r2SCAN+U predicts that FeS$_2$O$_6$F$_2$ [No. 2] has a calculated lowest direct bandgap of 3.37 eV.
r2SCAN+rVV10 gives CaCrSiS4 [I-4] a highest magnetic moment on any atom of 3.31 μB, a magnetization of 0.00 T and an energy of the lowest non-ferromagnetic order relative to the ferromagnetic state of -4.1 meV per magnetic atom.
r2SCAN+rVV10 predicts that BiAsPoSe$_2$ [No. 14] has a magnetization M of 0.0 μB per atom.
r2SCAN+rVV10 gives CoC$_4$N$_3$ [No. 167] a density of 2.93 g/cm³, a formation energy with respect to competing phases of 576 meV atom⁻¹ and a cohesive energy of 5.72 eV atom⁻¹.
r²SCAN gives KCu$_4$Te$_4$ [No. 166] an average volume per atom of 28 Å^3/atom.
PBE gives Pd$_6$Ga$_2$Si [No. 189] a magnetization M of 0.0 μB per atom.
r2SCAN+rVV10 predicts that SrRhSi [No. 129] has a ΔE$_f$ of -0.8 eV atom⁻¹.
PBE gives V$_2$H [No. 129] a ΔE$_f$ of -0.1 eV atom⁻¹.